[r2SCAN] N vacancy with added F near the interface of Al2O3 on GaN(0001), d = 1.5 Å into GaN, interface 1: Ga-polar GaN(0001)/Al2O3 (remark: one site in one model; the defect moves or rebonds away from this site; includes a wider rearrangement of the stack; not checked against measurements): binding energy (positive if bound) relative to interstitial F 5.1 Å into the GaN (Fermi level at the VBM of GaN) = 3.47 eV, binding energy (positive if bound) relative to interstitial F 5.1 Å into the GaN (Fermi level at mid-gap of GaN) = 3.20 eV, binding energy (positive if bound) relative to interstitial F 5.1 Å into the GaN (Fermi level at the CBM of GaN) = 2.32 eV